Simulation summary

Within DFT-LDA, rhombohedral Hf6Zn7 in R-3m is found to have a N(E) within ~0.4 eV of EF of 0.856 states/eV per atom.
BaSr2CaMg4Co4Sn8 in I4/mmm was studied in HSEsol, where its N(E) within ~0.4 eV of EF equals 0.405 states/eV per atom.
trigonal MoN6W5 in P3m1 (biaxial ε∥ = +2%, (0001) plane) was studied in WC, where its N(E) within ~0.4 eV of EF equals 0.700 states/eV per atom.
LaZnHfAs3 in P21/m (+1.2% uniaxial strain along [001]) was studied in r²SCAN, where its N(E) within ~0.4 eV of EF equals 0.111 states/eV per atom, its strain energy equals 0.892 meV per atom and its uniaxial normal stress (compression negative) equals 1.004 GPa.
Within r²SCAN, orthorhombic Nb2Se8VW in Cmmm is found to have a N(E) within ~0.4 eV of EF of 0.602 states/eV per atom and a spin polarization ratio near the Fermi energy of 5.88 %.
Within DFT-LDA, Ag3TeF8 in C222 (remark: doubtful: it relaxed to a cell whose proportions differ from the given one's by over 8%) is found to have a N(E) within ~0.4 eV of EF of 0.414 states/eV per atom.
trigonal Se10W4Zr in P-3m1 was studied in rSCAN, where its N(E) within ~0.4 eV of EF equals 0.428 states/eV per atom.
bilayer nickelate La326 (biaxial ε∥ = +2.4%, (001) plane) was studied in r²SCAN (remark: doubtful: two programs disagree under PBEsol), where its N(E) within ~0.4 eV of EF equals 0.258 states/eV per atom.
Within r²SCAN, orthorhombic Ga3Pt5 in Pbam (uniaxial [001] strain of -3%) is found to have a N(E) within ~0.4 eV of EF of 0.264 states/eV per atom, a strain energy of 5.363 meV per atom and a uniaxial normal stress (compression negative) of -3.555 GPa.
Within DFT-LDA, monoclinic HfPt2Se8Sn in C2/m is found to have a N(E) within ~0.4 eV of EF of 0.220 states/eV per atom.
orthorhombic PbO2 (lead dioxide) in Pnma (biaxial ε∥ = +1.5%, (010) plane) was studied in AM05 (remark: doubtful: the average over energy may be far from the value at the Fermi level itself, and can even change the other way), where its N(E) within ~0.4 eV of EF equals 0.572 states/eV per atom.
Within GGA-PBEsol, TaWMo2Co12 in P-6m2 (+2% biaxial strain in the (0001) plane, other dimensions held) is found to have a N(E) within ~0.4 eV of EF of 0.936 states/eV per atom, a spin polarization ratio near the Fermi energy of -7.36 %, a largest atomic spin magnetic moment of 0.344 μ_B, a strain energy of 17.68 meV per atom and an average in-plane stress (σxx + σyy)/2 (tensile > 0) of 12.36 GPa.
Within GGA-PBEsol, orthorhombic Co5CuTi6 in Cmmm is found to have a N(E) within ~0.4 eV of EF of 1.124 states/eV per atom, a spin polarization ratio near the Fermi energy of 10.43 %, a Voigt–Reuss–Hill shear modulus of 47.64 GPa, a VRH-averaged elastic modulus E of 131.0 GPa, a largest atomic spin magnetic moment of 0.747 μ_B and a VRH Poisson's ratio of 0.375.
monoclinic Te3Y8 in C2/m (biaxial ε∥ = -1%, (100) plane) was studied in GGA-PBEsol, where its N(E) within ~0.4 eV of EF equals 1.058 states/eV per atom, its strain energy equals 1.754 meV per atom and its average in-plane stress (σxx + σyy)/2 (tensile > 0) equals -0.996 GPa.
Mo2Re2S3Te5 in P3m1 (at 2 GPa) was studied in rVV10, where its N(E) within ~0.4 eV of EF equals 0.497 states/eV per atom, its spin polarization ratio near the Fermi energy equals 2.42 % and its largest atomic spin magnetic moment equals 0.127 μ_B.
Within r²SCAN+rVV10, Pt4Rh2NiAl7 in C2/m is found to have a N(E) within ~0.4 eV of EF of 0.395 states/eV per atom.
Within vdW-DF3-opt1, trigonal Cu3MgS3Te in P3m1 is found to have a N(E) within ~0.4 eV of EF of 0.650 states/eV per atom.
WTi2IrO8 in Cmm2 was studied in BEEF-vdW, where its N(E) within ~0.4 eV of EF equals 0.256 states/eV per atom.
Within mTASK, La4Cu4As3P in Imm2 (at 1.5 GPa) is found to have a N(E) within ~0.4 eV of EF of 0.514 states/eV per atom.
TaNb5C3Te6 in Cm (on the lattice of TaNb5C3Se6) was studied in BEEF-vdW, where its N(E) within ~0.4 eV of EF equals 0.405 states/eV per atom.
WReS2Te2 in Cm was studied in BEEF-vdW, where its N(E) within ~0.4 eV of EF equals 0.221 states/eV per atom.
rhombohedral CoNi3O8Sr in R-3m was studied in WC, where its N(E) within ~0.4 eV of EF equals 0.569 states/eV per atom, its spin polarization ratio near the Fermi energy equals 38.56 % and its largest atomic spin magnetic moment equals 0.247 μ_B.
tetragonal Cu2ReZn in P4/mmm was studied in HSE, where its N(E) within ~0.4 eV of EF equals 0.318 states/eV per atom.
cubic Be5Fe in F-43m (NM calculation) was studied in GGA-PBEsol, where its N(E) within ~0.4 eV of EF equals 0.681 states/eV per atom and its ΔE relative to the FM-initialized calculation equals 69.87 meV per Fe atom.